[LAK] LiInS2 (R-3m, no. 166): heat of formation = -1.15 eV atom⁻¹